Calculated properties

At the r2SCAN+rVV10//rev-vdW-DF2 level, solid Hf(C11H20N3)(iPr-guan)(NMe2)2 (C11H20N3 has SMILES CC(C)(C)n1ccn(C(C)(C)C)c1=[N-]) (molecular crystal, space group P212121, 4 formula units per primitive cell, hypothetical packing copied from the Ti analogue) (remark: the same calculation in rev-vdW-DF2 missed its lab check on differences between like compounds) shows a magnitude of the static lattice energy (vibrations neglected) of 153.5 kJ/mol and an enthalpy of sublimation at 298 K, estimated as the static sublimation energy minus 2RT of 148.6 kJ/mol. At the PBE0-D4//rev-vdW-DF2 level, solid Sr(C13H22N)2 (C13H22N has SMILES Cc1c(C)c(CCN(C)C)[c-](C)c1C) (molecular crystal, space group R-3c, 6 formula units per primitive cell, hypothetical packing copied from the Ba analogue) (remark: the same calculation in rev-vdW-DF2 missed its lab check on differences between like compounds) shows a magnitude of the static lattice energy (vibrations neglected) of 129.5 kJ/mol, an enthalpy of sublimation at 298 K, estimated as the static sublimation energy minus 2RT of 124.6 kJ/mol and a D4 dispersion contribution to the static sublimation energy of 138.5 kJ/mol. At the r2SCAN+rVV10//rev-vdW-DF2 level, solid Ru(C8H10)(acac)2 (C8H10 has SMILES C1=CC2C=CC1CC2) (molecular crystal, space group P21, 8 formula units per primitive cell) (remark: the same calculation in rev-vdW-DF2 missed its lab check on differences between like compounds) shows a magnitude of the static lattice energy (vibrations neglected) of 133.7 kJ/mol and an enthalpy of sublimation at 298 K, estimated as the static sublimation energy minus 2RT of 128.7 kJ/mol. At the r2SCAN-D4//rev-vdW-DF2 level, solid Fe(C10H14N)2 (C10H14N has SMILES c1cc[c-](CN2CCCC2)c1) (molecular crystal, space group Pbcn, 4 formula units per primitive cell) (remark: the same calculation in rev-vdW-DF2 missed its lab check on differences between like compounds) shows a magnitude of the static lattice energy (vibrations neglected) of 137.6 kJ/mol, an enthalpy of sublimation at 298 K, estimated as the static sublimation energy minus 2RT of 132.6 kJ/mol and a D4 dispersion contribution to the static sublimation energy of 89.4 kJ/mol. According to rev-vdW-DF2, solid Ta(C5H15N2Si)(NtBu)(NMe2)2 (C5H15N2Si has SMILES CN(C)[N-][Si](C)(C)C) (molecular crystal, space group P21/c, 8 formula units per primitive cell) (remark: this method missed its lab check on differences between like compounds; this functional's sublimation energies depend on the pseudopotentials) has a magnitude of the static lattice energy (vibrations neglected) of 116.0 kJ/mol, an enthalpy of sublimation at 298 K, estimated as the static sublimation energy minus 2RT of 111.0 kJ/mol, an energy cost of breaking up the lattice into free molecules without geometry relaxation of 119.5 kJ/mol and an energy change upon gas-phase geometry optimization of a molecule extracted from the crystal of -3.5 kJ/mol. According to r2SCAN-D4//rev-vdW-DF2, OsF$_6$(s) (molecular crystal, space group Pnma, 4 formula units per primitive cell) (remark: the same calculation in rev-vdW-DF2 missed its lab check on differences between like compounds; the crystal's electronic state is unsure; a free molecule's electronic state is unsure) has a magnitude of the static lattice energy (vibrations neglected) of 45.1 kJ/mol, an enthalpy of sublimation at 298 K of 39.3 kJ/mol and a D4 dispersion contribution to the static sublimation energy of 22.0 kJ/mol.